Calculated properties

tetragonal BaCuCrAs2 [I-4m2], (1 0 0) surface, slab thickness = 8.1 Å
functional: GGA-PBEsol
work function Φ: 3.66 eV